First-principles data

formula, space group, method, average volume per atom [A^3/atom]
TiVAs, Pnma, r2SCAN, 14.7